{"formula": "Zr3TaPt2Ge4", "sg": "Cm, No. 8", "xc": "vdW-DF3-opt2", "remark": "doubtful: the cell and its end members may not have kept one structure", "energy of mixing from Zr2PtGe2 and Ta2PtGe2 in the C2/m structure [meV/atom]": 17.33}